Simulation summary

AuPd4RbP2 (space group I4/mmm, No. 139) / r²SCAN / E_form: -0.3 eV atom⁻¹
Na2CaZrO4 (space group P1) / PBE0 / E_form: -2.7 eV atom⁻¹